Formula  Case  Method  Remark  Stable charge with the Fermi level at the VBM of β-Ga₂O₃ [e]  Stable charge with the Fermi level at the CBM of β-Ga₂O₃ [e]
H_i near the interface between amorphous SiO₂ and β-Ga₂O₃(010)  0.6 Å into the amorphous SiO2 from interface 2, bonded to 1 O at charge +1, bonded to 1 Ga at charge -1  TASK  one site in one model; shallow levels aren't counted  1  -1
W on Ga's site near the interface of amorphous Al2O3 on β-Ga2O3(-201)  0.3 Å into the β-Ga2O3 from interface 1  DFT-r2SCAN  one site in one model; shallow levels aren't counted  3  1